Crystal; Case; Method; Remark; Result
interfacial N dangling bond backed by three Ga, with F added, in SiO2 on the polar faces of GaN; 1.1 Å from the SiO2/N-face GaN(000-1) interface (interface 2), on the GaN side; HISS; "one site in one model; a metastable level in HSE06; a lower structure may be missing; the carrier is trapped on other atoms nearby; the same calculation in HSE06 missed its lab check"; thermodynamic charge-state transition energy (+1/0) from the valence band top of GaN 0.90 eV
N vacancy with added OH near the interface of Si3N4 on the polar faces of GaN; Si3N4/GaN interface #1 (Ga-polar, (0001)), 1.2 Å on the amorphous Si3N4 side; TASK; "one site in one model; the passivant doesn't stay bonded at the defect; the same calculation in HSE06 missed its lab check"; thermodynamic charge-state transition energy (+2/0) from the valence band top of GaN 1.93 eV
Ga vacancy near the pseudomorphic Al0.25Ga0.75N/GaN(0001) interface; 1.0 Å into GaN from interface 1, Ga-polarity (0001) face of GaN touching Al0.25Ga0.75N, 4 bonds to N; HSE06; "one site in one model; a metastable level; the defect moves or rebonds away from this site; this method missed its lab check"; "thermodynamic charge-state transition energy (+3/+2) from the valence band top of GaN 0.93 eV; E_CBM(GaN) − ε(+3/+2) 2.28 eV; thermodynamic charge-state transition energy (+3/+2) from the valence band top of Al0.25Ga0.75N 1.15 eV; E_CBM(Al0.25Ga0.75N) − ε(+3/+2) 2.56 eV"